1. AlY3O6 (No. 148), neutral Al vacancy (V_Al) (site 1 of 2), relative to the pure elements, supercell of 40 atoms: r²SCAN energy of formation 13.65 eV